Computed values

Calculations on the (11-20) MgTi5 surface in P-6m2, no. 187 (t_film = 8.8 Å) with HISS yield an average DOS within approximately ±0.2 eV of the Fermi level of 0.407 states/eV per atom. Calculations on the (101) YB4 surface in P4/mbm, no. 127 (t_film = 5.2 Å) with optB88-vdW yield an average DOS within approximately ±0.2 eV of the Fermi level of 0.296 states/eV per atom. With r2SCAN meta-GGA, we obtain for CaCuIn2 in Cmcm, no. 63 an average DOS within approximately ±0.2 eV of the Fermi level of 0.307 states/eV per atom. Calculations on NiAuSnBi in P3m1, no. 156 with optPBE-vdW yield an average DOS within approximately ±0.2 eV of the Fermi level of 0.477 states/eV per atom and an average v_F of 7.436 10⁵ m/s. With BEEF-vdW, we obtain for the (010) Sc6Ge2PTe3 surface in C2/m, no. 12 (t_film = 17.7 Å) an average DOS within approximately ±0.2 eV of the Fermi level of 0.404 states/eV per atom. With vdW-DF2, we obtain for the (100) SrNi2Si2N surface in I4/mmm, no. 139 (t_film = 3.8 Å) an average DOS within approximately ±0.2 eV of the Fermi level of 0.564 states/eV per atom. With r²SCAN+SOC, we obtain for the (001) LuSn2 surface in Cmcm, no. 63 (t_film = 4.3 Å) an average DOS within approximately ±0.2 eV of the Fermi level of 0.213 states/eV per atom. With r2SCAN meta-GGA, we obtain for the (100) SrIr2In2 surface in P4/nmm, no. 129 (t_film = 4.5 Å) an average DOS within approximately ±0.2 eV of the Fermi level of 0.462 states/eV per atom. Calculations on the (001) Ti4Nb3 surface in I4/mmm, no. 139 (t_film = 11.1 Å) with HSE06 hybrid DFT yield an average DOS within approximately ±0.2 eV of the Fermi level of 1.376 states/eV per atom. With r2SCAN meta-GGA, we obtain for the (110) RuFeIrSi surface in F-43m, no. 216 (t_film = 4.2 Å) an average DOS within approximately ±0.2 eV of the Fermi level of 0.698 states/eV per atom, a spin polarization around the Fermi energy of 5.16 % and a maximum site-projected spin moment of 3.396 μB. With mBEEF, we obtain for the (100) LaRhGa surface in P4/nmm, no. 129 (t_film = 10.7 Å) an average DOS within approximately ±0.2 eV of the Fermi level of 0.828 states/eV per atom. Calculations on Sc3Pd2Cu in P4/mmm, no. 123 with optB86b-vdW yield an average DOS within approximately ±0.2 eV of the Fermi level of 0.686 states/eV per atom.